{"compound": "monoclinic hafnia", "space_group": "No. 14", "system": "S_O–C_O, defect charge 0, O sites with CN = 3 (host O–Hf 2.04–2.14 Å) and CN = 4 (host O–Hf 2.14–2.25 Å)", "method": "DFT (r2SCAN)", "remark": "such values missed their lab check", "initial-state O 1s binding-energy shift from the perfect crystal (one atom 3.7 Å from the defect's centre) [eV]": 0.17, "initial-state O 1s binding-energy shift from the perfect crystal (one atom 3.8 Å from the defect's centre) [eV]": 0.07, "initial-state O 1s binding-energy shift from the perfect crystal (one atom 4.7 Å from the defect's centre) [eV]": 0.24}
{"compound": "anatase TiO2", "space_group": "I41/amd", "system": "interstitial H next to interstitial H, charge +2", "method": "DFT (r2SCAN)", "remark": "such values missed their lab check", "initial-state O 1s binding-energy shift from the perfect crystal (mean over 2 atoms 1.6 Å from the defect's centre) [eV]": 0.93, "initial-state O 1s binding-energy shift from the perfect crystal (mean over 4 atoms 2.3 Å from the defect's centre) [eV]": 0.09, "initial-state O 1s binding-energy shift from the perfect crystal (mean over 2 atoms 3.2 Å from the defect's centre) [eV]": 0.16, "initial-state O 1s binding-energy shift from the perfect crystal (mean over 2 atoms 4.2 Å from the defect's centre) [eV]": 0.29, "initial-state O 1s binding-energy shift from the perfect crystal (mean over 2 atoms 4.3 Å from the defect's centre) [eV]": 0.29, "initial-state O 1s binding-energy shift from the perfect crystal (mean over 2 atoms 5.6 Å from the defect's centre) [eV]": 0.27}
{"compound": "rock-salt magnesia", "system": "O_i, charge state -2", "method": "DFT (r2SCAN)", "remark": "such values missed their lab check", "initial-state O 1s binding-energy shift from the perfect crystal (one atom 0.0 Å from the defect's centre) [eV]": -4.78, "initial-state O 1s binding-energy shift from the perfect crystal (mean over 4 atoms 2.3 Å from the defect's centre) [eV]": -2.71, "initial-state O 1s binding-energy shift from the perfect crystal (mean over 7 atoms 3.5 Å from the defect's centre) [eV]": -0.72}
{"compound": "cubic indium(III) oxide", "system": "O_i–Ga_In, q = 0, 6-fold coordinated In site, host In–O bond lengths 2.13–2.23 Å", "method": "DFT (r2SCAN)", "remark": "such values missed their lab check", "initial-state O 1s binding-energy shift from the perfect crystal (one atom 2.9 Å from the defect's centre) [eV]": 0.18, "initial-state O 1s binding-energy shift from the perfect crystal (one atom 3.4 Å from the defect's centre) [eV]": -0.07, "initial-state O 1s binding-energy shift from the perfect crystal (one atom 3.7 Å from the defect's centre, the lower in value of 2 sorts there) [eV]": -0.08, "initial-state O 1s binding-energy shift from the perfect crystal (one atom 3.7 Å from the defect's centre, the higher in value of 2 sorts there) [eV]": 0.00, "initial-state O 1s binding-energy shift from the perfect crystal (one atom 5.3 Å from the defect's centre) [eV]": 0.13}
{"compound": "HZO", "space_group": "No. 7", "system": "H_i–C_O, polar orthorhombic, layer-by-layer Hf/Zr ordering on (001), defect charge -3, O site (nearest neighbors: 2 Hf at 2.13–2.25 Å, 2 Zr at 2.13–2.26 Å)", "method": "DFT (r2SCAN)", "remark": "such values missed their lab check", "initial-state O 1s binding-energy shift from the perfect crystal (one atom 3.6 Å from the defect's centre) [eV]": -0.35, "initial-state O 1s binding-energy shift from the perfect crystal (one atom 3.7 Å from the defect's centre, the lower in value of 2 sorts there) [eV]": -0.58, "initial-state O 1s binding-energy shift from the perfect crystal (one atom 3.7 Å from the defect's centre, the higher in value of 2 sorts there) [eV]": -0.41, "initial-state O 1s binding-energy shift from the perfect crystal (one atom 4.0 Å from the defect's centre) [eV]": -0.66}
{"compound": "monoclinic zirconium dioxide", "space_group": "No. 14", "system": "Ag_Zr, charge state -1", "method": "DFT (r2SCAN)", "remark": "such values missed their lab check", "initial-state O 1s binding-energy shift from the perfect crystal (one atom 3.1 Å from the defect's centre) [eV]": -0.06, "initial-state O 1s binding-energy shift from the perfect crystal (one atom 3.2 Å from the defect's centre) [eV]": -0.10}
{"compound": "InGaZnO4", "space_group": "P2/m", "system": "N on O's site next to interstitial H, Ga and Zn ordered in rows, charge 0, on the O site with 2 Ga at 1.90 Å and 2 Zn at 1.99 to 2.34 Å", "method": "DFT (r2SCAN)", "remark": "such values missed their lab check", "initial-state O 1s binding-energy shift from the perfect crystal (one atom 2.4 Å from the defect's centre) [eV]": -0.08, "initial-state O 1s binding-energy shift from the perfect crystal (mean over 2 atoms 2.5 Å from the defect's centre) [eV]": -0.14, "initial-state O 1s binding-energy shift from the perfect crystal (one atom 3.2 Å from the defect's centre) [eV]": 0.01, "initial-state O 1s binding-energy shift from the perfect crystal (one atom 3.3 Å from the defect's centre) [eV]": 0.02, "initial-state O 1s binding-energy shift from the perfect crystal (mean over 3 atoms 3.4 Å from the defect's centre, the lower in value of 2 sorts there) [eV]": 0.00, "initial-state O 1s binding-energy shift from the perfect crystal (one atom 3.4 Å from the defect's centre, the higher in value of 2 sorts there) [eV]": 0.05}
{"compound": "alpha-aluminum oxide", "system": "C_O, charge state +2", "method": "DFT (r2SCAN)", "remark": "such values missed their lab check", "initial-state O 1s binding-energy shift from the perfect crystal (one atom 4.6 Å from the defect's centre) [eV]": 1.04}
{"compound": "disilicon dinitride oxide", "space_group": "No. 36", "system": "V_N–B_Si, charge state 0", "method": "DFT (r2SCAN)", "remark": "such values missed their lab check", "initial-state O 1s binding-energy shift from the perfect crystal (one atom 1.8 Å from the defect's centre) [eV]": 0.31, "initial-state N 1s binding-energy shift from the perfect crystal (one atom 1.9 Å from the defect's centre) [eV]": 0.33, "initial-state N 1s binding-energy shift from the perfect crystal (one atom 2.0 Å from the defect's centre) [eV]": -0.04, "initial-state Si 2p binding-energy shift from the perfect crystal (one atom 2.4 Å from the defect's centre) [eV]": 0.09, "initial-state Si 2p binding-energy shift from the perfect crystal (one atom 2.5 Å from the defect's centre) [eV]": 0.10, "initial-state Si 2p binding-energy shift from the perfect crystal (one atom 2.8 Å from the defect's centre) [eV]": 0.13}
{"compound": "cassiterite (stannic oxide)", "system": "Zn_Sn–N_O, charge state +3", "method": "DFT (r2SCAN)", "remark": "such values missed their lab check", "initial-state O 1s binding-energy shift from the perfect crystal (one atom 1.9 Å from the defect's centre) [eV]": 4.16, "initial-state O 1s binding-energy shift from the perfect crystal (one atom 2.0 Å from the defect's centre) [eV]": 3.75, "initial-state O 1s binding-energy shift from the perfect crystal (one atom 2.1 Å from the defect's centre) [eV]": 0.93, "initial-state O 1s binding-energy shift from the perfect crystal (one atom 2.2 Å from the defect's centre) [eV]": 0.63, "initial-state O 1s binding-energy shift from the perfect crystal (one atom 2.6 Å from the defect's centre) [eV]": 0.70, "initial-state O 1s binding-energy shift from the perfect crystal (one atom 3.3 Å from the defect's centre) [eV]": 1.35}
{"compound": "wurtzite zinc(II) oxide", "space_group": "No. 186", "system": "V_O–S_O, charge state +2", "method": "DFT (r2SCAN)", "remark": "such values missed their lab check", "initial-state O 1s binding-energy shift from the perfect crystal (one atom 2.9 Å from the defect's centre) [eV]": 0.95, "initial-state O 1s binding-energy shift from the perfect crystal (mean over 2 atoms 3.6 Å from the defect's centre) [eV]": 1.02, "initial-state O 1s binding-energy shift from the perfect crystal (one atom 3.9 Å from the defect's centre) [eV]": 1.07, "initial-state O 1s binding-energy shift from the perfect crystal (mean over 2 atoms 4.2 Å from the defect's centre) [eV]": 0.96, "initial-state O 1s binding-energy shift from the perfect crystal (mean over 2 atoms 4.5 Å from the defect's centre) [eV]": 0.92}
{"compound": "alpha-quartz silicon dioxide", "system": "H_i–B_Si, charge state 0", "method": "DFT (r2SCAN)", "remark": "such values missed their lab check", "initial-state O 1s binding-energy shift from the perfect crystal (one atom 1.3 Å from the defect's centre) [eV]": 0.04, "initial-state O 1s binding-energy shift from the perfect crystal (one atom 1.5 Å from the defect's centre) [eV]": -0.03, "initial-state O 1s binding-energy shift from the perfect crystal (one atom 2.0 Å from the defect's centre) [eV]": -0.13, "initial-state O 1s binding-energy shift from the perfect crystal (one atom 2.2 Å from the defect's centre) [eV]": -0.16, "initial-state Si 2p binding-energy shift from the perfect crystal (one atom 2.7 Å from the defect's centre) [eV]": -0.11, "initial-state Si 2p binding-energy shift from the perfect crystal (one atom 2.8 Å from the defect's centre) [eV]": 0.01}